Simulation summary

| Compound | Space group | Case | Theory | EA [eV] | measured |
|---|---|---|---|---|---|
| rock-salt ZnO(001) surface | Fm-3m | 8.5 Å thick film | DFT (PBE) | 4.59 | ZnO (P63mc): electron affinity = 4.2 eV |